First-principles data

crystal	case	functional	remark	result
Si(111), with one H on each top Si atom	etch step (*Si)GeH2Cl + HF(g) → *SiH + GeH2ClF(g) (HF breaking the last Ge-Si back bond), 1.15 nm² cell	rev-vdW-DF2//r2SCAN+rVV10	not checked against measurements	initial-state adsorption energy Ead (negative for binding) -0.30 eV; relative energy of the separated products (separated reactants = 0) 0.02 eV; relative energy of the adsorbed product state (separated reactants = 0) -0.16 eV; desorption energy E_des of the volatile product 0.17 eV
α-cristobalite SiO2(101) with 4.9 F per nm²	etch step (*O)2SiF2 + FNO(g) → (*O)SiF3 + *ONO (FNO breaking the Si-O back bond; once the site has reacted with 1 HF), 1.63 nm² cell	HSE06-D3(BJ)//r2SCAN+rVV10 with a ωB97M-V cluster correction	not checked against measurements	initial-state adsorption energy Ead (negative for binding) -0.15 eV; energy change on forming the product from the separated reactants -0.04 eV